DFT results

amorphous Zn36Ga25Si25Sn14 oxide; r2SCAN+rVV10 (remark: a learned potential made the glass); density ρ 4.724 g cm⁻³; Young's modulus E 93.7 GPa; ⟨CN_cation⟩ 4.47; mean bond length ⟨d⟩ 1.893 angstrom; formation energy -2.11 eV atom⁻¹
amorphous Al0.37B0.33Si0.22Y0.08O1.61; r2SCAN with HSE06's shift (remark: a learned potential made the glass); calculated band gap energy by the Tauc method 6.77 eV; index of refraction at 633 nm 1.579
amorphous As42Sb6Se52; r2SCAN with HSE06's shift (remark: a learned potential made the glass; this method failed a lab check: Tauc gap, between like materials); calculated band gap energy by the Tauc method 1.35 eV
amorphous Ti39Ge32Ta29 oxide; DFT-r2SCAN (remark: a learned potential made the glass); total dielectric constant (electronic + ionic) 15.9
amorphous B0.39Si0.39Zr0.22O1.805; r2SCAN+rVV10 (remark: a learned potential made the glass); density ρ 2.717 g cm⁻³; Young's modulus E 49.2 GPa; ⟨CN_cation⟩ 3.98; mean bond length ⟨d⟩ 1.689 angstrom; formation energy -2.93 eV atom⁻¹
amorphous S57Sb43; r2SCAN+rVV10 (remark: a learned potential made the glass); density ρ 4.193 g cm⁻³; Young's modulus E 19.6 GPa; mean coordination 2.50; mean bond length ⟨d⟩ 2.521 angstrom; formation energy -0.190 eV atom⁻¹
amorphous Ca0.4Al0.37Si0.23O1.415; r2SCAN with HSE06's shift (remark: a learned potential made the glass); calculated band gap energy by the Tauc method 5.89 eV; index of refraction at 633 nm 1.671
amorphous Ge60Hf25Ti9Bi6 oxide; r2SCAN+rVV10 (remark: a learned potential made the glass); density ρ 5.598 g cm⁻³; Young's modulus E 74.5 GPa; ⟨CN_cation⟩ 4.89; mean bond length ⟨d⟩ 1.924 angstrom; formation energy -2.33 eV atom⁻¹
amorphous S61Sb21Si18; r2SCAN with HSE06's shift (remark: a learned potential made the glass; this method failed a lab check: Tauc gap, between like materials); calculated band gap energy by the Tauc method 2.01 eV
amorphous HfSiOxNy (Hf:Si = 94:6, O:N = 86:14); DFT-r2SCAN (remark: a learned potential made the glass); total dielectric constant (electronic + ionic) 19.3
amorphous Hf0.73Nb0.18Al0.09O2.045; DFT-r2SCAN (remark: a learned potential made the glass); total dielectric constant (electronic + ionic) 19.4
amorphous Ta78Ga13La9 oxide; r2SCAN+rVV10 (remark: a learned potential made the glass); density ρ 7.248 g cm⁻³; Young's modulus E 84.4 GPa; ⟨CN_cation⟩ 5.66; mean bond length ⟨d⟩ 2.015 angstrom; formation energy -2.99 eV atom⁻¹
amorphous ZrHfSiOxNy (Zr:Hf:Si = 81:14:5, O:N = 65:35); r2SCAN+rVV10 (remark: a learned potential made the glass); density ρ 5.993 g cm⁻³; Young's modulus E 145 GPa; ⟨CN_cation⟩ 5.97; mean bond length ⟨d⟩ 2.132 angstrom; formation energy -2.88 eV atom⁻¹
amorphous Ta0.81Ge0.14Ti0.05O2.405; r2SCAN with HSE06's shift (remark: a learned potential made the glass); calculated band gap energy by the Tauc method 4.73 eV; index of refraction at 633 nm 2.026
amorphous As15S85; r2SCAN with HSE06's shift (remark: a learned potential made the glass); index of refraction at 1550 nm 2.159
amorphous Si0.79Zr0.21O2; DFT-r2SCAN (remark: a learned potential made the glass); total dielectric constant (electronic + ionic) 5.46